Computed values

orthorhombic CoSmO3 (100) (outermost layer 2 O, subsurface Sm) was studied in r²SCAN+U (remark: 4f levels left out), where its position of filled surface states above the valence band edge equals 0.49 eV and its azimuthally averaged tensile surface stress equals 0.4 N/m. Within r²SCAN, tetragonal Rh2LaGe2 (101) (I4/mmm) (outermost layer a half-occupied layer of La, subsurface Rh) is found to have a work function φ of 3.1 eV. The (001) surface of MnF5 (P21) (ending in half a plane of F over F, Mn, half a plane of F and F, from the bulk band edges) was studied in r²SCAN+rVV10 (remark: The electron affinity lies outside the usual range, so it may be wrong), where its IP equals 9.7 eV. Within r²SCAN, rhombohedral ZnPt2NiSc4 (10-11) (R-3m) (outermost layer a half-occupied layer of Zn, subsurface Sc) is found to have an azimuthally averaged tensile surface stress of 1.2 N/m.